Computed values

[one-shot HSE06 on r2SCAN+rVV10 orbitals and geometries] polar o-phase (Pca21) HfO₂ (111) film with 6 layers of metal ions and vacuum on both sides, without surface passivation, polar axis along [001] (remark: this method missed its lab check; the k-mesh can miss a band edge): ionisation energy (from the bulk band edge, polarization's positive face) = 6.80 eV, ionisation energy (from the bulk band edge, polarization's negative face) = 9.51 eV
[r2SCAN+rVV10] a free-standing (111) film of 10 cation layers cut from polar orthorhombic (Pca21) ZrO2, polar axis c, with 4 H2O taken up on each face and 1 × (H⁺ taken off on the positive face and H⁺ added on the negative face) per 46 Å² cell (remark: not checked against measurements; some molecules are loosely bound and turn easily; sensitive to the arrangement of H; the k-mesh can miss a band edge): ionisation energy (polarization's positive face) = 6.31 eV, ionisation energy (polarization's negative face) = 5.26 eV, electron affinity (polarization's positive face) = 2.04 eV, electron affinity (polarization's negative face) = 0.99 eV, theoretical band gap (counting any surface states) = 4.3 eV
[r2SCAN+rVV10] unsupported 5-cation-layer Hf₀.₅Zr₀.₅O₂ (101) slab cleaved from the tetragonal P42/nmc phase, indices based on a 3.6 × 3.6 × 5.2 Å unit cell, layered Hf/Zr ordering, 1 adsorbed NH₃ per face, 45 Å² surface cell (remark: the same calculation in HSE06 missed its lab check; it may have no barrier to the lower form; sensitive to the arrangement of H; only metastable; the k-mesh can miss a band edge): ionisation energy (from the bulk band edge, face with the higher vacuum level) = 6.30 eV, ionisation energy (from the bulk band edge, face with the lower vacuum level) = 6.10 eV